Computed values

1. tetragonal Ga2GeSe (I-42d, #122), (110) slab, 8.1 Å film: DFT-HSE06 theoretical smallest direct gap 1.595 eV
2. trigonal RbNaPb2As2 (P3m1, #156): MS1 theoretical smallest direct gap 0.565 eV
3. orthorhombic SnTeS4 (Pmn21, #31), isolated sheet, 3 layers: HSE06+D3(BJ) theoretical smallest direct gap 1.578 eV, direction-averaged hole mass m_h (harmonic mean) 0.521 mₑ
4. BaCdBiF, (100) film, about 9 Å thick (on the ordered crystal's own axes), with Sb for the outermost Bi: DFT-PBEsol theoretical smallest direct gap 0.655 eV
5. Ga3Al2P3Sb2 (R3m), (11-20) surface, 8.1 Å film: DFT-r2SCAN theoretical smallest direct gap 1.508 eV
6. monoclinic CsTeSe3 (P21/c, #14), (001) slab, 6.5 Å film: HISS theoretical smallest direct gap 1.254 eV
7. triclinic CuC2NH2Br (P-1, #2), isolated sheet, 2 layers: HSE06+D3 theoretical smallest direct gap 2.307 eV
8. trigonal InGaSSe (P3m1, #156), isolated sheet, 4 layers: HISS theoretical smallest direct gap 2.096 eV, direction-averaged hole mass m_h (harmonic mean) 5.407 mₑ
9. CdZnO2 (Pna21), (100) surface, 11.8 Å film: DFT-HSE06 theoretical smallest direct gap 1.759 eV
10. rhombohedral Na2ZrTeO6 (R-3, #148), (11-20) slab, 11.1 Å film: sX-LDA theoretical smallest direct gap 3.816 eV
11. hexagonal LaPdAs (P63/mmc, #194), (11-20) slab, 8.7 Å film: DFT-r2SCAN theoretical smallest direct gap 0.474 eV
12. tetragonal ordered AlP0.8Sb0.2 (I-4, #82): DFT-r2SCAN theoretical smallest direct gap 2.010 eV
13. orthorhombic AgS2 (Fmmm, #69), isolated sheet, 2 layers: DFT (LDA) (remark: doubtful: the gap is so narrow that the bands may be crossed or inverted) theoretical smallest direct gap 0.580 eV
14. orthorhombic LaO2 (Amm2, #38), (010) slab, 7.4 Å film: HISS theoretical smallest direct gap 3.568 eV
15. trigonal Ca3N2 (P-3m1, #164), (10-11) slab, 14.8 Å film: TASK (remark: doubtful: the result may have an error that comes from the set-up or the analysis) theoretical smallest direct gap 1.732 eV; vs experiment: bulk Ca3N2 (α, anti-bixbyite, Ia-3): band gap 1.55 eV
16. tetragonal Rb2CuAuCl2Br4 (I4/mmm, #139), (100) slab, 7.4 Å film: HISS theoretical smallest direct gap 1.994 eV
17. rhombohedral Pb2O3 (R-3, #148), (11-20) slab, 8.6 Å film: DFT (LDA) theoretical smallest direct gap 1.055 eV
18. trigonal NaLiZnTe2 (P3m1, #156), (11-20) slab, 13.3 Å film: r2SCAN+SOC theoretical smallest direct gap 1.898 eV
19. orthorhombic Li5ReN4 (Pmmn, #59), (010) slab, 10.0 Å film: DFT-PBEsol theoretical smallest direct gap 2.524 eV
20. monoclinic Ge5Si (P21/m, #11): DFT (LDA) (remark: doubtful: the gap is so narrow that the bands may be crossed or inverted) theoretical smallest direct gap 0.266 eV
21. tetragonal SnPtO4 (I41md, #109), (110) slab, 6.9 Å film: DFT-r2SCAN theoretical smallest direct gap 0.398 eV
22. monoclinic Rb2H2Te (C2/c, #15), (010) slab, 5.9 Å film: DFT (LDA) theoretical smallest direct gap 2.047 eV
23. monoclinic NaBi2NbO6 (P21/c, #14): DFT-PBEsol theoretical smallest direct gap 2.439 eV
24. MgAg2GeSe4 (I-4), (100) surface, 14.8 Å film: HISS theoretical smallest direct gap 2.076 eV